Calculated properties

compound, symmetry, case, functional, remark, result
Mo2N, I41/amd, "free-standing 0.93 nm diameter [100] nanowire, 24-atom Mo16N8 repeat unit, axial transport at 300 K", r2SCAN, not checked against measurements, G_ball (ΔEF = -0.2 eV) 5.57 G₀; G_ball (ΔEF = -0.1 eV) 4.41 G₀; G_ball (ΔEF = +0.1 eV) 5.87 G₀; G_ball (ΔEF = +0.2 eV) 3.72 G₀
"Pca2₁ Hf0.5Zr0.5O2 with 12.5% Sc on cation sites, compensated by vacancies on 3.12% of O sites", -, "(001) thin film, in-plane biaxial strain +2%, one Hf14Zr14Sc4O62 quasirandom supercell, homogeneous ferroelectric switching along the Pbcm path in which O²⁻ penetrates the cation planes", LDA, not checked against measurements, "polarization switching barrier 172.4 meV per formula unit; relative energy of the reversed state (initial state = 0, dopants not redistributed) 13.4 meV per formula unit; Ps along c (ΔP/2) 72.6 μC/cm²"